## Sr3SnSe4 (Pmm2)
r2SCAN+rVV10 results
modulus of rigidity: 26.5 GPa
modulus of elasticity: 66.4 GPa
Poisson's ratio (μ): 0.25
mass per unit volume: 4.85 g/cm3
modulus of hydrostatic compression: 44.5 GPa
universal anisotropy index A^U: 1.1